{"compound": "amorphous HfO₂ with 6.7 OH/nm²", "system": "reaction Mo(cht)(CO)3 → Mo(cht)(CO)2* + CO (Mo(cht)(CO)3 = tricarbonyl(cycloheptatriene)molybdenum), in-plane cell area 1.19 nm², pressure of the gas 10 Pa", "method": "transition-state theory on optB88-vdW//r2SCAN+rVV10", "remark": "r2SCAN+rVV10 missed its lab check on sticking probabilities; one patch of a glass that a learned potential made; the saddle may be that of another motion", "log10 of the net turnover frequency in s⁻¹ at 150 °C, neglecting competing reactions": -8.9, "log10 of the net turnover frequency in s⁻¹ at 250 °C, neglecting competing reactions": -7.4, "log10 of the net turnover frequency in s⁻¹ at 350 °C, neglecting competing reactions": -6.6, "log10 of the net turnover frequency in s⁻¹ at 450 °C, neglecting competing reactions": -6.0}
{"compound": "methyl-functionalized amorphous SiO₂ (model of SiOCH) with 2.8 Si-CH₃/nm² and 1.4 OH/nm²", "system": "reaction O-H* + Co(iPr-amd)2 → O-Co(iPr-amd)* + HiPr-amd (Co(iPr-amd)2 = bis(N,N'-diisopropylacetamidinato)cobalt), in-plane cell area 1.45 nm², pressure of the gas 10 Pa", "method": "transition-state theory on rev-vdW-DF2//r2SCAN+rVV10", "remark": "not checked against measurements; one patch of a glass that a learned potential made; the slab may have a lower form", "Ea for desorption of the gaseous product (Arrhenius, 250 °C) [eV]": 0.85, "log10(k_des/s⁻¹) of the gaseous product at 250 °C": 11.3}
{"compound": "bare Cu(111) slab", "system": "reaction Ru(chd)(CO)3 → Ru(chd)(CO)2* + CO* (Ru(chd)(CO)3 = tricarbonyl(1,3-cyclohexadiene)ruthenium) at a full inhibitor layer of butanethiol (bound by BuSH → C4H9S* + ½ H2; 6.1 per nm²), less one molecule per cell,, supercell area of 1.48 nm²", "method": "rev-vdW-DF2//r2SCAN+rVV10", "remark": "not checked against measurements", "transition-state energy referenced to the reactants at infinite separation [eV]": 2.40, "activation barrier from the adsorbed state [eV]": 2.90, "inhibitor-induced shift in transition-state energy (inhibited minus uninhibited surface, each at its best site) [eV]": 2.83, "final-state energy with products adsorbed, relative to reactants at infinite separation [eV]": 2.33}
{"compound": "bare Ru(0001) slab", "system": "reaction HfCp2Me2 → C12H15Hf* + H* (by C-H scission; HfCp2Me2 = bis(cyclopentadienyl)dimethylhafnium) at a full inhibitor layer of butanal (bound by butanal → C4H7O* + ½ H2; 3.8 per nm²), less one molecule per cell,, supercell area of 1.57 nm²", "method": "r2SCAN+rVV10", "remark": "an unconfirmed saddle", "dTS(C–H), reacting atoms [Å]": 1.58, "dTS(H–Ru), reacting atoms [Å]": 1.65, "dTS(C–Ru), reacting atoms [Å]": 2.07}
{"compound": "bare (100) face of TiN", "system": "reaction C2H5O* → C2H5* + O* at a full inhibitor layer of ethanol (bound by EtOH → C2H5O* + ½ H2; 6.7 per nm²), supercell area of 1.78 nm²", "method": "transition-state theory on rev-vdW-DF2//r2SCAN+rVV10", "remark": "r2SCAN+rVV10 missed its lab check on layers' densities and losses; the product can fall back, so it assumes a further step that takes 1 s; the products may lie far above their lowest places; with estimated vibrations", "log10 of the net turnover frequency in s⁻¹ at 150 °C, neglecting competing reactions": -10.0, "log10 of the net turnover frequency in s⁻¹ at 250 °C, neglecting competing reactions": -7.9, "log10 of the net turnover frequency in s⁻¹ at 350 °C, neglecting competing reactions": -6.6, "log10 of the net turnover frequency in s⁻¹ at 450 °C, neglecting competing reactions": -5.6}
{"compound": "bare W(110) slab", "system": "reaction HfCp(NMe2)3 → C11H22HfN3* + H* (by C-H scission; HfCp(NMe2)3 = (cyclopentadienyl)tris(dimethylamido)hafnium) at a full inhibitor layer of aniline (bound by aniline → C6H6N* + ½ H2; 2.7 per nm²), in-plane cell area 1.48 nm², pressure of the gas 10 Pa", "method": "transition-state theory on r2SCAN+rVV10", "remark": "not checked against measurements; a product has no bond to the surface, and might desorb; assumes that the H is carried off; with estimated vibrations", "log10 of the net turnover frequency in s⁻¹ at 150 °C, neglecting competing reactions": -8.9, "log10 of the net turnover frequency in s⁻¹ at 250 °C, neglecting competing reactions": -8.6, "log10 of the net turnover frequency in s⁻¹ at 350 °C, neglecting competing reactions": -8.3}